Computed values

HISS predicts that the (010) surface of YHfNi2Al4 (Amm2) (film 10.1 angstroms in thickness) (remark: doubtful: it includes the strain energy of another functional's geometry) has a surface energy of 1.98 J/m2.
GGA-PBEsol predicts that the (100) surface of CaPtAl (P4/nmm) (film 10.5 angstroms in thickness) has a surface energy of 1.16 J/m2.
GGA-PBEsol gives Pt2PdAu9 (P4/mmm) a density of states within about 0.4 eV of the Fermi level of 0.446 states/eV per atom.
PET-MAD-S 1.6+D3(BJ) (machine-learned potential) predicts that HgZnCd2S4 (Amm2) has a transverse speed of sound in a polycrystal of 1.758 km/s and an elastic Debye temperature of 205.9 K.